Calculated properties

At the DFT-LDA level, an orthorhombic yttrium nickelate perovskite(001) slab (t<sub>film</sub> = 7.7 Å) shows a WF of 5.55 eV.
At the HSE12s level, a film with its surfaces parallel to the (001) planes of Ga<sub>3</sub>Pd<sub>2</sub>Mg<sub>2</sub> (thickness ≈ 12 Å, indices referred to the ordered cell) shows a WF of 4.03 eV.
According to TM, a Sc<sub>6</sub>SiSe<sub>5</sub>(010) slab (C2/m) (t<sub>film</sub> = 17.2 Å) has a WF of 3.04 eV.
According to DFT-LDA, a 2D sheet of Sb<sub>3</sub>Se<sub>4</sub> (C2/m) (2-layer-thick film) has a WF of 4.60 eV.
At the HSE level, a Cr<sub>3</sub>V<sub>4</sub>(010) slab (Cm) (t<sub>film</sub> = 7.2 Å) shows a WF of 3.81 eV.
At the HSE12s level, a Cu<sub>2</sub>NbZr<sub>3</sub>(101) slab (P4/mmm) (t<sub>film</sub> = 9.3 Å) shows a WF of 3.58 eV.
According to r²SCAN, a (101) film of V2Fe3Al (about 11 Å thick ({310} on the underlying cubic axes), with Cu for the outermost Fe) (remark: doubtful: the cell isn't fully relaxed) has a WF of 4.12 eV.
According to r²SCAN, a Pd<sub>3</sub>Rh(100) slab (I4/mmm) (t<sub>film</sub> = 7.7 Å) (remark: doubtful) has a WF of 5.04 eV.
According to HISS, a Bi<sub>2</sub>Ti<sub>6</sub>N(0001) slab (P-3m1) (t<sub>film</sub> = 4.8 Å) has a WF of 4.02 eV.
According to r²SCAN, an InNi<sub>4</sub>Sb(110) slab (Cmcm) (t<sub>film</sub> = 10.9 Å) has a WF of 4.44 eV.
At the r²SCAN level, a Fe<sub>2</sub>V<sub>3</sub>(110) slab (P4/mmm) (t<sub>film</sub> = 4.1 Å) (remark: doubtful) shows a WF of 4.50 eV.
At the HSE level, an In<sub>5</sub>AgSb(100) slab (I4mm) (t<sub>film</sub> = 8.2 Å) (remark: doubtful: the cells may differ in a second way, such as a distortion that only some of them made, so their differences needn't come from the stated change) shows a WF of 4.07 eV.
At the PBEsol+SOC level, a L12 Pd<sub>3</sub>Fe(311) slab (Pm-3m) (t<sub>film</sub> = 3.5 Å) shows a WF of 4.68 eV.
At the HSE level, a film with its surfaces parallel to the (100) planes of Ni<sub>2</sub>Ca<sub>2</sub>Ge (thickness ≈ 9 Å, indices referred to the ordered cell) shows a WF of 2.83 eV.
According to r2SCAN+rVV10, a Ni<sub>2</sub>PdFe<sub>2</sub>Mn(110) slab (P4/mmm) (t<sub>film</sub> = 3.7 Å) has a WF of 4.55 eV.
According to r²SCAN, a SnV<sub>4</sub>C<sub>2</sub>Se(11-20) slab (P-6m2) (t<sub>film</sub> = 6.2 Å) has a WF of 4.27 eV.